Simulation summary

Si3H8(a) → SiH3SiH2SiH2(a) + H(a) on the Si-terminated (110) face of Mo3Si; harmonic transition-state theory on optB88-vdW//rev-vdW-DF2 (remark: the same calculation in rev-vdW-DF2 missed its lab check on barriers; an adsorbate has partly split; it probably has a faster way to split); log10 of the reverse rate constant in s⁻¹ at 300 °C, per site at unit coverages: 12.5
Pca2_1 ZrO2 (100) slab in vacuum (6 cation layers), polar axis c, 1×2 cell, bare, doped with 2 Y for Zr and 1 O vacancy per 51 Å² cell, dopants in the outermost cation layer; PBEsol on r2SCAN+rVV10 geometries (remark: the same calculation in r2SCAN+rVV10 missed its lab check; the doped film is only metastable; the doped film is only metastable with the dopants in the middle); energy of segregation from the film centre (negative if exothermic): -0.366 eV per Y